Simulation summary

a cubic BaSr$_{2}$Ca(100) slab [Fm$\bar{3}$m] (terminated by a half layer of Sr, with BaCa beneath) was studied in r²SCAN, where its surface energy per unit area equals 0.47 J/m^2. a chalcopyrite BeSnAs$_{2}$(001) slab (terminated by a half layer of As, with BeSn beneath) was studied in r²SCAN, where its surface energy per unit area equals 0.93 J/m^2. Within r²SCAN, a tetragonal La$_{5}$Tl$_{3}$(101) slab [I4/mcm] (La-terminated, with Tl beneath) is found to have a surface energy per unit area of 0.79 J/m^2. an orthorhombic CaTi$_{2}$O$_{4}$(130) slab [Cmcm] (CaO-terminated, with 2 O beneath) was studied in r2SCAN+U, where its surface energy per unit area equals 1.09 J/m^2. a delafossite LuAgO$_{2}$(01$\bar{1}$5) slab (terminated by a half layer of Ag, with O beneath) was studied in r²SCAN, where its surface energy per unit area equals 1.08 J/m^2. Within r²SCAN, the (100) surface of CaNiGe [P4/nmm] (ending in CaNiGe over CaNiGe) is found to have a surface energy per unit area of 0.96 J/m^2. Within r2SCAN+rVV10, a monoclinic Sn$_{2}$GeF$_{8}$(20$\bar{1}$) slab [C2/m] (F-terminated, with F and 2 F beneath) is found to have a surface energy per unit area of 0.22 J/m^2. an orthorhombic TiNiGe(210) slab [Pnma] (Ge-terminated, with Ti beneath) was studied in r²SCAN, where its surface energy per unit area equals 1.88 J/m^2. Within r2SCAN+U, a (110)-oriented surface of monoclinic Fe$_{2}$(OH)$_{3}$Cl (ferrous hydroxychloride) [C2/m] (terminated by a half layer of Fe, with H beneath) is found to have a surface energy per unit area of 0.64 J/m^2. a rock-salt holmium monosulfide(110) slab (terminated by a half layer of HoS, with HoS beneath) was studied in r²SCAN, where its surface energy per unit area equals 1.07 J/m^2. Within r2SCAN+U, a monoclinic ZnNiP$_{4}$O$_{12}$(100) slab [C2/c] (terminated by O (out of PO), with a half layer of Ni, O, P (out of PO) and O beneath) is found to have a surface energy per unit area of 0.86 J/m^2. The (100) surface of CaCuP2O7 [P21/c] (ending in Ca over O) was studied in r²SCAN, where its surface energy per unit area equals 0.61 J/m^2. a cubic BaGd$_{2}$O$_{4}$(110) slab [Fd$\bar{3}$m] (terminated by a half layer of Gd, with O beneath) was studied in r²SCAN, where its surface energy per unit area equals 1.28 J/m^2. an orthorhombic HoCoGa(001) slab [Pnma] (Ho-terminated, with Ga beneath) was studied in r²SCAN, where its surface energy per unit area equals 1.73 J/m^2. a trigonal Mn$_{2}$Ga$_{2}$S$_{5}$(0001) slab [P$\bar{3}$m1] (S-terminated, with Ga beneath) was studied in r2SCAN+rVV10, where its surface energy per unit area equals 0.14 J/m^2. a monoclinic Ir$_{2}$Al$_{9}$(111) slab [P2$_{1}$/c] (Al-terminated, with Al and 2 Al beneath) was studied in r²SCAN, where its surface energy per unit area equals 1.31 J/m^2. Within r²SCAN, an orthorhombic CsNbB$_{2}$O$_{6}$(010) slab [Pmn2$_{1}$] (O-terminated, with Cs and Nb beneath) is found to have a surface energy per unit area of 0.36 J/m^2. a monoclinic Tl$_{4}$S$_{3}$(110) slab [P2$_{1}$/c] (terminated by 3 Tl, with TlS$_{2}$ beneath) was studied in r2SCAN+rVV10, where its surface energy per unit area equals 0.30 J/m^2. Within r²SCAN, the (210) surface of rock-salt MgS [Fm-3m] (ending in half a plane of MgS over MgS) is found to have a surface energy per unit area of 0.81 J/m^2. a rhombohedral CaIn$_{2}$As$_{2}$(10$\bar{1}$4) slab [R$\bar{3}$m] (In-terminated, with As beneath) was studied in r2SCAN+rVV10, where its surface energy per unit area equals 0.62 J/m^2. Within r2SCAN+U, a monoclinic ZnInVF$_{6}$(10$\bar{1}$) slab [C2] (F-terminated, with ZnInVF$_{4}$ beneath) is found to have a surface energy per unit area of 0.33 J/m^2. an orthorhombic TiNi$_{2}$Cu(100) slab [Pmmn] (TiNi$_{2}$Cu-terminated, with TiNi$_{2}$Cu beneath) was studied in r²SCAN, where its surface energy per unit area equals 2.08 J/m^2. an orthorhombic C$_{12}$H$_{12}$CdO$_{6}$(011) slab [C222$_{1}$] (H-terminated, with HO beneath) was studied in r2SCAN+rVV10, where its surface energy per unit area equals 0.46 J/m^2. Within r²SCAN, a MoPt2-type WPt$_{2}$(110) slab (WPt$_{2}$-terminated, with WPt$_{2}$ beneath) is found to have a surface energy per unit area of 2.21 J/m^2.